{"formula": "S substituting for Al at the coincidence interface of NiAl(110) with N-terminated wurtzite AlN(000-1)", "case": "most stable site, one solute atom per 0.93 nm², matched at 8:11 surface cells, rotated by 12.4°, AlN strained by 3.7% and -2.7%", "xc": "r2SCAN", "remark": "an idealized interface, with no sites tried inside the AlN", "shortest S-Ni distance from the solute [Å]": 2.15, "shortest S-Al distance from the solute [Å]": 2.48, "Bader charge of the S solute [e]": -1.04, "Voronoi volume of the S solute [Å³]": 12.0}